Calculated properties

Ni segregated at the fcc Rh Σ5 (210)[001] symmetric tilt GB, substituting for Rh, 3.1 solute atoms per nm² | LDA (remark: the functionals differ on the solute's moment) | magnetic moment of the Ni solute: 0.00 μB